Simulation summary

| compound | case | method | remark | result |
|---|---|---|---|---|
| Si0.75Ge0.25(001) 2×1, Cl-covered, strained to Si, −1.0% | reaction H(g) + Cl* → HCl(g) (abstraction by a radical) at a surface Si atom, periodic surface cell, 2.36 nm² | transition-state theory on RPBE//r2SCAN+rVV10 | r2SCAN+rVV10 missed its lab check on barriers; one random arrangement of the alloy | log10 of the rate in s⁻¹ per unoccupied site for gas-phase reactant at 1 Torr crossing the barrier at 400 °C 4.0; log10 of the rate in s⁻¹ per unoccupied site for gas-phase reactant at 1 Torr crossing the barrier at 600 °C 4.5; log10 of the rate in s⁻¹ per unoccupied site for gas-phase reactant at 1 Torr crossing the barrier at 800 °C 4.8; log10 of the rate in s⁻¹ per unoccupied site for gas-phase reactant at 1 Torr crossing the barrier at 1000 °C 5.0 |
| polar orthorhombic (Pca21) ZrO2 with Gd on 6.25% of the cation sites and F on 3.12% of the anion sites | stress-free, one quasi-random Zr30Gd2O62F2 cell | r2SCAN+rVV10 | - | mean Bader charge on Gd atoms 2.22 e; mean Bader charge on Zr atoms 2.69 e; mean Bader charge on O atoms -1.35 e; mean Bader charge on F atoms -0.82 e |
| reaction MoCl* + H* → Mo* + HCl* on Mo/N-terminated β-Mo2N(001) | - | RPBE//rev-vdW-DF2 | - | E_act vs. separately adsorbed reactants 2.95 eV |
| polar orthorhombic (Pca21) ZrO2 with Ca on 3.12% of the cation sites and compensating vacancies on 1.56% of the O sites | (111) film at -1% biaxial strain, one quasi-random Zr31CaO63 cell | r2SCAN+rVV10 | - | volume per cation site 33.70 Å^3; mean polar displacement of the anions from their fluorite sites 0.282 angstrom; mean in-plane stress (tensile positive) -3.6 GPa |